DFT results

| Crystal | Space group | Method | Remark | Electron effective mass [electron masses] |
|---|---|---|---|---|
| Ga3Al3S6TeSe2 | Cm | DFT-r2SCAN | doubtful | 0.38 |